First-principles data

[DFT-LDA] NbRu2Fe (P4/mmm), neutral Ru vacancy, 32-atom cell: density of states within about 0.4 eV of the Fermi energy = 0.989 states/eV per atom, near-E_F spin polarization = -27.70 %, total spin moment per cell = 29.34 μ_B, maximum spin magnetic moment on a single atom = 2.930 μ_B
[HISS] NbIr2Rh (P4/mmm): density of states within about 0.4 eV of the Fermi energy = 0.261 states/eV per atom
[r2SCAN+D3(BJ)-ATM] Ag3Zn2Al6 (R-3m): density of states within about 0.4 eV of the Fermi energy = 0.310 states/eV per atom
[HSE06 hybrid DFT] NbW3Se6Te2 (P3m1), Bi substituting for Te (site 1 of 2), 1 in 6 (remark: doubtful: the average over energy may be far from the value at the Fermi level itself, and can even change the other way): density of states within about 0.4 eV of the Fermi energy = 0.350 states/eV per atom
[vdW-DF2] CoPdNi2Te6 (R3), manganese at the nickel position (next to 1 Pd and 6 Te), 1-in-6 replacement: density of states within about 0.4 eV of the Fermi energy = 0.662 states/eV per atom, near-E_F spin polarization = -3.94 %, total spin moment per cell = 2.784 μ_B, maximum spin magnetic moment on a single atom = 2.859 μ_B
[DFT-LDA] Ti2AlN MAX phase, phosphorus at the nitrogen position, 1-in-8 replacement: density of states within about 0.4 eV of the Fermi energy = 0.459 states/eV per atom
[r2SCAN+SOC] Ta2Ru (P-3m1), Nb substituting for Ta (next to 5 Ru and 3 Ta), 1 in 24: density of states within about 0.4 eV of the Fermi energy = 0.438 states/eV per atom
[HSE06 hybrid DFT] CrNiGe (Cmcm), neutral interstitial oxygen atom, 24 atoms per supercell: density of states within about 0.4 eV of the Fermi energy = 0.266 states/eV per atom, total spin moment per cell = 0.074 μ_B, maximum spin magnetic moment on a single atom = 3.335 μ_B
[r2SCAN meta-GGA] CaCuAl (I4/mmm): density of states within about 0.4 eV of the Fermi energy = 0.343 states/eV per atom
[r2SCAN meta-GGA] SrAlSi2 (P-3m1), Sn substituting for Al, 25% Sn: density of states within about 0.4 eV of the Fermi energy = 0.266 states/eV per atom
[DFT (PBEsol)] Mg7CuPb4 (Imm2), dopants close together: density of states within about 0.4 eV of the Fermi energy = 0.233 states/eV per atom, binding energy E_b of the defect pair (negative for attraction) = -0.124 eV
[r2SCAN meta-GGA] K2TaRuO6 (Fm-3m), niobium at the tantalum position, 1-in-4 replacement (remark: not the ground state; doubtful): density of states within about 0.4 eV of the Fermi energy = 0.183 states/eV per atom, near-E_F spin polarization = 42.73 %, total spin moment per cell = 11.26 μ_B, maximum spin magnetic moment on a single atom = 1.823 μ_B
[HSE06 hybrid DFT] MnPdCu4 (F-43m), neutral manganese antisite on the palladium site, 24 atoms per supercell: density of states within about 0.4 eV of the Fermi energy = 0.302 states/eV per atom, near-E_F spin polarization = -15.16 %, total spin moment per cell = 23.15 μ_B, maximum spin magnetic moment on a single atom = 4.505 μ_B
[DFT-LDA] Fe4CoAl2 (R-3m), neutral Fe-on-Co antisite, 28-atom cell: density of states within about 0.4 eV of the Fermi energy = 0.927 states/eV per atom, near-E_F spin polarization = -8.96 %, total spin moment per cell = 33.83 μ_B, maximum spin magnetic moment on a single atom = 2.181 μ_B
[BEEF-vdW] Ni3AgIn2 (P-6m2): density of states within about 0.4 eV of the Fermi energy = 0.722 states/eV per atom
[DFT (PBEsol)] MgPd2Au5 (Pbam), zinc at the gold position (site 3 of 3), 1-in-20 replacement: density of states within about 0.4 eV of the Fermi energy = 0.270 states/eV per atom
[r2SCAN meta-GGA] BaW4O12 (Im-3m), phosphorus at the oxygen position, 1-in-24 replacement: density of states within about 0.4 eV of the Fermi energy = 0.180 states/eV per atom
[DFT-LDA] 2H-NbSe2, vanadium at the niobium position, 1-in-8 replacement: density of states within about 0.4 eV of the Fermi energy = 0.712 states/eV per atom, near-E_F spin polarization = -0.73 %, total spin moment per cell = 2.115 μ_B, maximum spin magnetic moment on a single atom = 1.314 μ_B
[r2SCAN meta-GGA] Sr2Zn3InAl4 (C222), Ni substituting for Zn (4-fold site), 1 in 9: density of states within about 0.4 eV of the Fermi energy = 0.336 states/eV per atom
[DFT (PBEsol)] SrGa6 (P4/mmm), neutral gallium vacancy (3-fold site), 28 atoms per supercell: density of states within about 0.4 eV of the Fermi energy = 0.321 states/eV per atom
[OFR2] Sn4Ge11Si (P3m1): density of states within about 0.4 eV of the Fermi energy = 0.145 states/eV per atom
[r2SCAN meta-GGA] Pd2AuSi4 (R-3m), germanium at the silicon position (7-fold site), 1-in-28 replacement: density of states within about 0.4 eV of the Fermi energy = 0.292 states/eV per atom
[DFT (PBEsol)] A15 Nb3Ge, iron at the germanium position, 1-in-8 replacement: density of states within about 0.4 eV of the Fermi energy = 1.007 states/eV per atom
[DFT (PBEsol)] Ca2AgCu4As3 (C222), tellurium at the arsenic position (4-fold site), 1-in-9 replacement: density of states within about 0.4 eV of the Fermi energy = 0.301 states/eV per atom